Calculated properties

tetragonal Co₂IrTi [P4/mmm] / GGA-PBEsol (remark: without LO-TO splitting) / highest zone-center phonon frequency: 269 cm⁻¹